With r2SCAN on HSE06 geometries, we obtain for Fe(Si) in 3C-silicon carbide (3C polytype, charge +1, spin 1/2, about D2d symmetry, nucleus: C with 1 Fe at 1.89 Å and 3 Si at 1.91 to 1.92 Å, 1.89 Å from the atom with the most spin, mean of 4 alike) (remark: the ground state is unsure; may be spin-contaminated) an integrated spin magnetization in the atom's Voronoi volume of -0.054 electrons. With hybrid DFT (HSE06), we obtain for Co(Zr) in monoclinic zirconia (charge +2, spin 5/2, about C1 symmetry, nucleus: Zr with 7 O at 2.02 to 2.28 Å, 3.93 Å from the atom with the most spin) (remark: a lower, rearranged state exists; the ground state is unsure) an integrated spin magnetization in the atom's Voronoi volume of -0.021 electrons, a s-orbital spin population in the atom's PAW sphere of -0.004 electrons, a Np↑ − Np↓ in the atom's PAW sphere of -0.001 electrons and a d-projected spin magnetization within the atom's PAW sphere of -0.016 electrons. With r2SCAN on HSE06 geometries, we obtain for the Zr(Hf)–v(O) complex in hafnium oxide (Pca2₁) (charge +1, spin 1/2, on the O site with 3 Hf at a mean 2.10 Å, about C1 symmetry, nucleus: O with 4 Hf at 2.09 to 2.34 Å, 4.46 Å from the atom with the most spin) (remark: the electron may be partly the host's own) an integrated spin magnetization in the atom's Voronoi volume of 0.063 electrons. Calculations on Si on Hf's site next to interstitial H in HfSiO4 (I41/amd) (charge +2, spin 1/2, about C1 symmetry, nucleus: Si with 4 O at 1.58 to 1.67 Å, 1.67 Å from the atom with the most spin) with hybrid DFT (HSE06) yield an integrated spin magnetization in the atom's Voronoi volume of -0.012 electrons, a s-orbital spin population in the atom's PAW sphere of -0.003 electrons, a Np↑ − Np↓ in the atom's PAW sphere of -0.009 electrons and a d-projected spin magnetization within the atom's PAW sphere of -0.003 electrons.